Computed values

Crystal	Symmetry	System	Method	Remark	Isotropic ⁷³Ge hyperfine constant [MHz]	Anisotropic ⁷³Ge hyperfine coupling constant b (A∥ = a + 2b) [MHz]
alpha-quartz germanium oxide	-	complex of substitutional fluorine on the oxygen site and substitutional fluorine on the oxygen site (F_O–F_O), charge +1, spin 1/2, about C1 symmetry, nucleus: Ge with 3 O at 1.73 to 2.08 Å, part of the defect and with the most spin	DD-PBE0 on HSE06 geometries	this charge is never the stable one; the isotropic part lacks core polarization	-1020	-18.0
diamond-cubic germanium	Fd-3m, no. 227	complex of substitutional nitrogen and an oxygen interstitial defect (N_Ge–O_i), at the measured lattice, charge 0, spin 1/2, about C1 symmetry, nucleus: Ge with 4 Ge at 2.45 Å, 6.17 Å from the atom with the most spin	r2SCAN on HSE06 geometries	the isotropic part lacks core polarization	-11.0	-1.08
zinc-blende Si0.5Ge0.5	-	substitutional technetium on the silicon site (Tc_Si), an ordered alloy, charge 0, spin 1/2, about D2d symmetry, nucleus: Ge with 3 Si at 2.40 to 2.41 Å and 1 Tc at 2.42 Å, 2.42 Å from the atom with the most spin, mean of 4 alike	DD-PBE0 on HSE06 geometries	the isotropic part lacks core polarization	14.0	0.95
alpha-aluminium oxide	R-3c, no. 167	complex of substitutional carbon on the oxygen site and substitutional germanium on the aluminum site (C_O–Ge_Al), charge +1, spin 1, about C1 symmetry, nucleus: Ge with 1 C at 1.86 Å and 5 O at 1.86 to 2.03 Å, part of the defect, 1.86 Å from the atom with the most spin	HSE06 hybrid DFT	the isotropic part lacks core polarization	21.3	0.46